In4P3As (space group R-3m); MACE-MPA-0 (machine-learned potential) (remark: without LO-TO splitting); highest zone-center phonon: 231 cm⁻¹
ScAlO$_{3}$ (space group R32, No. 155); LDA (remark: doubtful: it includes the strain energy of another functional's geometry); formation energy: -3.62 eV per atom